Compound	Space group	Functional	ΔE_mix vs. Cm Bi2InSbTe6 and Cm Bi2InSbSe6 [meV atom⁻¹]
Bi2InSbTe3Se3	Cm, no. 8	PBE+D3(BJ)	9.778